Calculated properties

compound, space group, system, theory, remark, result
Ca3HfZr2N6, C2/m, "(100) surface, 14.1 Å film", LDA, -, electron affinity 3.14 eV
Y6CSe3S2 (010) surface, C2/m, t_film = 17.4 Å, r²SCAN, -, mean distance to the nearest neighbour 2.635 Å; distance between the film's outermost nuclei 15.98 Å; shortest distance between two atoms 2.398 Å
Ir-Ni compound Ir2Ni, Pnma, "(001) face, t_film = 7.9 Å", r²SCAN, -, density of states within about 0.2 eV of the Fermi level 1.626 states/eV per atom
CaZnPH, P63mc, -, HSE06, -, lattice constant a 4.024 Å; lattice constant c 9.604 Å; density 3.389 g/cm³; mean distance to the nearest neighbour 2.062 Å; shortest distance between two atoms 1.711 Å
ordered Mg0.5Zn0.5Se, Cm, -, GW (G₀W₀@PBE), -, calculated widest gap near the Fermi level 2.993 eV; calculated gap between filled and empty levels 2.993 eV
Ca-Mg-La compound CaMgLa2, P4/mmm, "(110) face, t_film = 8.5 Å", r2SCAN+D3(BJ)-ATM, -, density of states within about 0.2 eV of the Fermi level 0.893 states/eV per atom
AuCu2Sn, Amm2, "Li substituting for Cu (site 2 of 3), 6.25% Li", LDA, -, density of states within about 0.4 eV of the Fermi level 0.293 states/eV per atom
Fe-Pd compound Fe3Pd5, P4/mmm, "(110) face, t_film = 5.7 Å", HSE06, doubtful, work function 4.40 eV
Ba-Hg compound BaHg2, Imma, -, r²SCAN, -, lattice constant a 5.187 Å; lattice constant b 8.123 Å; lattice constant c 8.968 Å
La-Ga compound La5Ga2, C2/c, "(001) face, t_film = 8.7 Å", vdW-DF-cx, -, work function 1.72 eV
anti-CdI2-type Ti2O, -, "Au incorporated on the Ti sublattice, 25% Au-doped", r²SCAN, -, lattice constant a 3.004 Å; lattice constant c 5.350 Å; mean distance from the doped site to its 3 nearest neighbours 2.730 Å; change in volume per atom 15.15 %
magnesium vanadium hafnium oxide MgV2HfO6, R3, -, PBEsol+DMFT, -, largest lasting moment of a d shell in the paramagnet 1.938 μB; largest instantaneous moment of a d shell 2.142 μB
Rb3MgH5, I4/mcm, "Bi substituting for Mg, 1 in 4", GGA-PBEsol, doubtful, calculated widest gap near the Fermi level 0.992 eV
lanthanum copper oxide LaCuO3, P21/c, "neutral Cu monovacancy, supercell size: 40 atoms", r2SCANh, -, calculated widest gap near the Fermi level 1.127 eV; calculated gap between filled and empty levels 1.127 eV; net spin moment of the cell 3 μB; largest spin moment on one atom 0.847 μB
Ti-Rh compound TiRh3, Pm-3m, "Bi incorporated on the Ti sublattice, 25% Bi-doped", HISS, -, density of states within about 0.4 eV of the Fermi level 0.429 states/eV per atom
NaMnSi2O6 pyroxene (001) surface, -, t_film = 10.4 Å, HISS, -, electron affinity 7.31 eV
ZrBr2I2, P-1, -, DD-r2SCANH, -, calculated widest gap near the Fermi level 3.753 eV; calculated gap between filled and empty levels 3.753 eV
Ge8Sn4SeSTe10, Cm, -, HSE06, doubtful: it includes the strain energy of another functional's geometry, energy of formation -0.12 eV/atom
Ca-Cu-Bi compound CaCuBi, P4/nmm, -, r²SCAN, -, energy of formation -0.54 eV/atom
Li2MnSnSe4, I-4, "neutral Se vacancy, 32-atom cell, from the pure elements", MACE-MPA-0 (machine-learned potential), -, defect formation energy 1.85 eV
Ta-Co-Al compound TaCoAl5, P4/mmm, "neutral Ta-on-Al antisite defect (12-fold site), supercell size: 28 atoms", WC, -, density of states within about 0.4 eV of the Fermi level 0.459 states/eV per atom
Ga8TeSe4S3, P3m1, "neutral Ga-on-Se antisite (site 2 of 4), 48-atom cell", r2SCAN+D3(BJ), -, largest spin moment on one atom 0.123 μB
Ta-Nb-Mo compound Ta4Nb2Mo, Cmmm, -, HSE06, -, calculated band gap 0.00 eV
Nb-Cr compound Nb3Cr, C2/m, -, r²SCAN, -, volume 16.4 Å³/atom